DFT results

outward diffusion of phosphorus at the Si-terminated hexagonal MoSi2(10-11) surface, 1.4 P atoms/nm², from the most stable subsurface site within 2.15 Å of the surface to the most stable surface site by r²SCAN+rVV10 + harmonic transition-state theory on rescaled rev-vdW-DF2 geometries and vibrations (remark: not checked against measurements; a host atom moved far off its site; metastable, as a structure with a displaced host atom lies over 1 eV lower; the saddle leads to a state with a displaced host atom) → log10 of the rate constant in s⁻¹ (200 °C) 4.7, log10 of the rate constant in s⁻¹ (300 °C) 6.2, log10 of the rate constant in s⁻¹ (400 °C) 7.2
F migration at Rh(111) (toward the bulk), the most weakly bound atom of an adsorbed layer of 5.3 F atoms/nm² (3 per cell), with the others left on the surface, from its most stable site on the surface to that 2.15 to 4.3 Å deep by r²SCAN+rVV10 + harmonic transition-state theory on rescaled rev-vdW-DF2 geometries and vibrations (remark: not checked against measurements; the slab may have a lower magnetic state; a lower route may have been missed) → log10 of the rate constant in s⁻¹ (200 °C) -51.0, log10 of the rate constant in s⁻¹ (300 °C) -40.0, log10 of the rate constant in s⁻¹ (400 °C) -32.3
Hf2Si2O5N2 with an amorphous structure, reaction Si-N + H2 → Si-H + H-N of one molecule with one Si-N bond, cleavage of one typical 1.69 Å bond between the attacked Si (bonded to 2 O, 2 N) and N (bonded to 3 Si, at 120° and 151° to the cleaved bond) by transition-state theory on r²SCAN+rVV10 (remark: not checked against measurements; a learned potential made the glass; other bonds change too; the search is unsure in glasses with a metal; the attacked bond doesn't fully break; no tunnelling or back reaction) → log10 of the rate constant in s⁻¹ (once the molecule is beside the bond, 400 °C) -10.7, log10 of the rate per bond in s⁻¹ (in equilibrium with the gas at 1 bar, 400 °C) -13.9, log10 of the rate constant in s⁻¹ (once the molecule is beside the bond, 900 °C) -1.5, log10 of the rate per bond in s⁻¹ (in equilibrium with the gas at 1 bar, 900 °C) -5.3
C migration at Mo(100) (toward the bulk), C coverage 1.3 atoms/nm², from the most stable surface site to the most stable subsurface site up to 2.15 Å deep by BEEF-vdW + harmonic transition-state theory on rescaled rev-vdW-DF2 geometries and vibrations (remark: the same calculation in rev-vdW-DF2 missed its lab check) → log10 of the rate constant in s⁻¹ (200 °C) -28.1, log10 of the rate constant in s⁻¹ (300 °C) -20.9, log10 of the rate constant in s⁻¹ (400 °C) -15.9